Computed values

formula; case; theory; remark; core-level C 1s binding energy (from the vacuum level of the adsorbate-free surface, calibrated to one measured line) [eV]
amorphous SiO2 surface at a coverage of 4.1 OH per nm²; "C atom (in C4H12N2Sn; bonded to 3 H and N; one of 4 alike) of the adsorbed product of the step O-H* + O-Sn(NMe2)3* → (O)2Sn(NMe2)2* + HNMe2 (earlier: Sn(NMe2)4 binds at O-H and loses NMe2 as HNMe2), coverage 0.69 per nm²"; r2SCAN ΔSCF on r2SCAN+rVV10 geometries; "its lab check passed, but had no case like this; one small patch, and a learned potential made the glass; the surface is metastable, as it has a lower form; the product may have lower forms"; 291.64